First-principles data

r2SCAN gives Sc3FePd12 (space group P4/mmm, tetragonal) a Sc 3d electron count per atom (filled states) of 1.7, a scandium 3d band centre (filled states only, Fermi level at zero) of -2.59 eV, a Fe 3d electron count per atom (filled states) of 6.3, an iron 3d band centre (filled states only, Fermi level at zero) of -4.02 eV, a Pd 4d electron count per atom (filled states) of 9.3 and a palladium 4d band centre (filled states only, Fermi level at zero) of -2.77 eV. r2SCAN gives CuIn4SnS8 (space group R3m, rhombohedral) an electric field gradient (EFG) V_zz at copper nuclei of 0.11 ×10²¹ V/m², a quadrupole asymmetry parameter for copper of 0.00, a Cu quadrupolar coupling constant C_Q (absolute value) of 0.606 MHz, a highest pure quadrupole resonance frequency of copper of 0.303 MHz, an electric field gradient (EFG) V_zz at tin nuclei of -0.59 ×10²¹ V/m² and a quadrupole asymmetry parameter for tin of 0.00. r²SCAN+U+rVV10 gives V(C4O4)F·2H2O (space group P21/c, monoclinic) an electron effective mass m* (in-plane) of 27 m_0, a density of states effective mass for electrons of 14 m_0, an effective density of states in the conduction band at room temperature of 1.3e+21 cm⁻³, a CB1–CB2 separation within the CBM spin channel of 0.00 eV, an effective hole mass of 3.7 m_0 and an effective hole mass in the layer plane of 2.4 m_0. r2SCAN gives LaNdCu2O2Te2 (space group P4mm, tetragonal) an E_f of -2.03 eV/atom. r2SCAN predicts that Ra3Sc4O9 (space group R-3m, rhombohedral) has a mean Bader charge on radium atoms of 1.56 e, a mean Bader charge on scandium atoms of 2.05 e and a mean Bader charge on oxygen atoms of -1.43 e. r²SCAN+U gives AgCo(SO4)2 (space group P-1, triclinic) an electric field gradient (EFG) V_zz at silver nuclei of 4.62 ×10²¹ V/m², a quadrupole asymmetry parameter for silver of 0.14, an electric field gradient (EFG) V_zz at cobalt nuclei of 20.3 ×10²¹ V/m², a quadrupole asymmetry parameter for cobalt of 0.04, a Co quadrupolar coupling constant C_Q (absolute value) of 206 MHz and a highest pure quadrupole resonance frequency of cobalt of 44.2 MHz. r2SCAN gives K3Al2H9 (space group P63/mmc, hexagonal) a calculated band gap E_g of 3.59 eV. r²SCAN+rVV10 gives Ba2MgAu4Sb3 (space group P-4m2, tetragonal) a Sb 5p electron count per atom (filled states) of 4.1 and an antimony 5p band centre (filled states only, Fermi level at zero) of -3.41 eV.